PBE0-D3(BJ)//ωB97X-D3(BJ) gives the gas-phase ion-pair formation e⁻ + SiH(OMe) → Si(OMe)⁺ + H⁻ + e⁻ (remark: not checked against measurements) a minimum energy thermochemically required for the reaction at 0 K of 8.78 eV.